| Compound | Symmetry | Method | Remark | Relative energy vs. the Pbcn polymorph [meV atom⁻¹] |
|---|---|---|---|---|
| anatase TiO$_2$ | - | PET-OMAD-S (machine-learned potential) | - | -15.03 |
| In2O3 | Pnma | SevenNet-0 (machine-learned potential) | - | 159.6 |
| tetragonal ZrO$_2$ | - | rigid-ion Morse (force field) | doubtful | 71.55 |